Calculated properties

Calculations on In3GaN4 (Pm) with SevenNet-0 (machine-learned potential) yield a volume of 15 Å³/atom. Calculations on In_P^{0} (site 3 of 3) in In2PAs (Pm) (24-atom cell) with PBEsol yield an average displacement of first-nearest-neighbor atoms away from the defect site of 0.169 Å and a max. displacement of host atoms of 0.184 Å. With MACE-MPA-0 (machine-learned potential), we obtain for Lu2ScAlO6 (R3) a Voigt–Reuss–Hill shear modulus of 83.09 GPa, an aggregate Young's modulus Y (VRH) of 214.9 GPa, an elastic constant C11 of 311.7 GPa, an elastic constant C12 of 145.4 GPa, an elastic constant C13 of 106.0 GPa and an elastic constant C33 of 243.8 GPa. Calculations on CaCuP (11-20) (P63/mmc) (8.0 Å film) with PBEsol yield a CBM depth below vacuum of 2.9 eV.